DFT results

Au(100) [Fm3̄m]/SrBr₂(001) [P4/n] stack by r²SCAN+rVV10 with HSE06 band edges (remark: this method failed a lab check: a barrier's change between two metals on one substrate) -> n-SBH 2.91 eV, p-SBH 2.60 eV
Fm-3m HfC(100) on R-3m RbPrSe2(10-14) by r²SCAN+rVV10 with HSE06 band edges (remark: this method failed a lab check: a barrier's change between two metals on one substrate; 4f levels left out) -> n-SBH 1.26 eV, p-SBH 1.25 eV
CoSn(0001) [P6/mmm]/LaAlO₃(0001) [R3̄c] stack by r²SCAN+rVV10 with HSE06 band edges (remark: this method failed a lab check: a barrier's change between two metals on one substrate) -> n-SBH 1.13 eV, p-SBH 4.11 eV
Cu₃Sn(100) [Pmmn]/Cu₂CdSiTe₄(110) [I4̄2m] stack by r²SCAN+rVV10 with HSE06 band edges (remark: this method failed a lab check: a barrier's change between two metals on one substrate) -> n-SBH 0.764 eV, p-SBH 0.376 eV